First-principles data

An In atom (bonded to 6 O; 3.88 Å from the defect) at an O vacancy (charge 0; the missing O was bonded to 2 In and 1 Ga; nearest metals Ga at 1.6 Å, In at 1.8 Å, In at 2.4 Å, Ga at 3.3 Å and Zn at 3.4 Å) in a-InGaZnO₄ model prepared by cooling at 3 K/ps was studied in HSE06 on r2SCAN geometries (remark: such values missed their lab check, which had only other elements; a learned potential made the glass; the sign means little, as η is near 1), where its quadrupole coupling C_Q of ¹¹⁵In equals -236 MHz.